We ran DFT-r2SCAN on Hf2N (P42/mnm) and found that its plasma energy is 4.20 eV, its RMS Fermi velocity is 5.11 ×10⁵ m/s, its bulk resistivity × electron mean free path is 14.6 ×10⁻¹⁶ Ω m², its ωp,min is 3.26 eV, its ħω_p (max) is 5.64 eV and its best-axis ρλ is 8.16 ×10⁻¹⁶ Ω m².
When LaIr₂Sn₂ (P4/nmm) is calculated with DFT-r2SCAN, the theoretical Eg (with SOC) is 0.00 eV.
When Y₆SiTe₃S₂ (C2/m) is calculated with DFT-HSE06, the theoretical Eg (with SOC) is 0.00 eV.
When Na₄BiSb₃Te₈ (R3̄m) is calculated with r2SCAN+rVV10, the volume per atom is 31.4 Å3/atom.
We ran DFT-HSE06 on SrLaMn₂O₆ (Imm2) and found that its theoretical bandgap energy is 0.00 eV.
We ran DFT-r2SCAN on GdNi3Al9 (R32) and found that its bulk modulus B0 is 113 GPa.
When Ag₂CdSnTe₂Se₂ (Fmm2) is calculated with DFT-HSE06, the theoretical minimum direct band gap is 0.41 eV, the theoretical Eg (with SOC) is 0.32 eV and the theoretical direct band gap with SOC is 0.32 eV.
When Mg₂ZrRh₄Ge (P4/mmm) is calculated with DFT-r2SCAN, the Zr 4d PDOS at EF (states/eV/Zr atom) is 0.26, the Rh 4d PDOS at EF (states/eV/Rh atom) is 0.26, the Ge 4s PDOS at EF (states/eV/Ge atom) is 0.043 and the Ge 4p PDOS at EF (states/eV/Ge atom) is 0.23.
We ran DFT-r2SCAN on CeNi2Sn (Pmma) and found that its magnetization M is 0.00 μ_B/atom.
When MnInAlS4 (Imma) is calculated with DFT-r2SCAN, the mean atoms-in-molecules (AIM) basin volume for Mn is 11.2 Å³, the mean atoms-in-molecules (AIM) basin volume for In is 14.6 Å³, the mean atoms-in-molecules (AIM) basin volume for Al is 5.8 Å³ and the mean atoms-in-molecules (AIM) basin volume for S is 27.7 Å³.
We ran DFT-r2SCAN on Ba₂SrIrO₆ (Fm3̄m) and found that its Sr quadrupolar coupling magnitude is 1.58 MHz, its highest-frequency Sr NQR line is 0.264 MHz, its O-site Vzz is 5.81 ×10²¹ V/m², its asymmetry parameter of the electric field gradient at O is 0.03, its O quadrupolar coupling magnitude is 3.59 MHz and its highest-frequency O NQR line is 1.08 MHz.
When VMn₁₁Ga₂Al₂ (R3̄m) is calculated with DFT-r2SCAN, the V local moment is -2.05 μ_B, the Ga local moment is -0.06 μ_B and the Al local moment is -0.07 μ_B.